Computed values

formula & case & method & remark & bond length Ga-C [Å] & shortest bond length Ga-O (to the surface) [Å] & longest bond length Ga-O (to the surface) [Å] & height above the adsorbate-free surface's top heavy atom [Å] \\
\hline
hydroxylated β-Ga$_2$O$_3$(010) surface with 5.8 terminal and 5.8 bridging OH groups per nm² & Ga atom (in C2H5Ga; bonded to C, and to 4 O of the surface) of the adsorbed product of the step O-H* + O-GaEt2* → (O)2GaEt* + C2H6 (earlier: GaEt3 binds at O-H and loses Et as C2H6), surface coverage 0.73 nm⁻² & r2SCAN+rVV10 & the product may have lower forms & 1.96 & 1.96 & 2.02 & -0.3 \\